{"compound": "CaLaCd2", "space_group": "Fm-3m", "method": "SevenNet-0 (machine-learned potential)", "formation energy from the elements [eV per atom]": -0.38}
{"compound": "V4AgAlC2", "space_group": "P-6m2", "method": "optB86b-vdW", "formation energy from the elements [eV per atom]": -0.42}
{"compound": "BaHSBr", "space_group": "P6_3mc", "method": "PBEsol", "formation energy from the elements [eV per atom]": -1.50}
{"compound": "Sc8Zr2ZnHg", "space_group": "I4/mmm", "method": "PBEsol", "formation energy from the elements [eV per atom]": -0.13}
{"compound": "LuTiAl6", "space_group": "P-6m2", "method": "r2SCAN", "formation energy from the elements [eV per atom]": -0.36}
{"compound": "VRuCu2", "space_group": "P4/mmm", "method": "r2SCAN", "formation energy from the elements [eV per atom]": -0.01}
{"compound": "WRuSi2", "space_group": "P-6m2", "method": "HSE06", "remark": "doubtful: it includes the strain energy of another functional's geometry", "formation energy from the elements [eV per atom]": -0.32}
{"compound": "Al2B", "space_group": "R-3m", "method": "r2SCAN", "formation energy from the elements [eV per atom]": 0.03}